{"compound": "zinc-blende GeSi", "space_group": "F-43m", "system": "Mn on Si's site", "method": "DD-RSH-CAM", "remark": "may be too deep; unreliable, as a larger cell changes the relaxation energy greatly; this method missed its lab check on levels", "average vibrational quantum for electron capture by a centre of charge 0 [meV]": 32}
{"compound": "diamond-cubic Ge", "system": "chromium on a lattice site", "method": "r²SCAN with HSE06 band edges", "remark": "an unsure finite-size correction; unreliable, as a larger cell changes the relaxation energy greatly; this method missed its lab check on levels", "average vibrational quantum for electron capture by a centre of charge 0 [meV]": 21}
{"compound": "zinc-blende BP", "space_group": "F-43m", "system": "Sn on P's site", "method": "r²SCAN with HSE06 band edges", "remark": "unreliable, as a larger cell changes the relaxation energy greatly; this method missed its lab check on levels", "average vibrational quantum for electron capture by a centre of charge 0 [meV]": 85}
{"compound": "zinc blende GaAs", "space_group": "F-43m", "system": "phosphorus substituting for gallium", "method": "HSE06 hybrid DFT", "remark": "unreliable, as a larger cell changes the relaxation energy greatly", "average vibrational quantum for electron capture by a centre of charge +2 [meV]": 23}